First-principles data

Q: What does TASK give for the N_O substitutional defect near the Al₂O₃/GaN(0001) interface (Ga-face (0001) GaN/a-Al₂O₃ interface 1, site 2.7 Å into the Al₂O₃, bonded to 3 Al) (remark: one site in one model; shallow levels aren't counted)?
A: The q(EF = E_VBM), GaN is 0.00 e and the stable charge state at the CBM of GaN is -1 e.